Computed values

one oxygen atom introduced into the amorphous Ta₃₉Al₁₄N₄₇ structure (mean of the supercells, without zero-point correction) was studied in PBEsol on rescaled r2SCAN geometries (remark: not checked against measurements; a lower path may have been missed; an unconverged hop may be higher; for H in metallic glasses such barriers are mostly above the measured ones; a learned potential made the glass), where its E_a,perm (per atom, vs. triplet O₂ gas) equals -2.12 eV.
Within r2SCAN, one fluorine atom introduced into the amorphous Ru₃₇Ta₃₇N₂₆ structure (one cell, migration-limiting saddle on the easiest endless route, neighbours Ta 2.09 Å, Ta 2.17 Å, N 2.40 Å, zero-point energy not included) (remark: not checked against measurements; for H in metallic glasses such barriers are mostly above the measured ones; a learned potential made the glass) is found to have a permeation activation energy (per atom, referenced to gas-phase F₂) of -1.40 eV and an activation barrier for diffusion of 2.86 eV.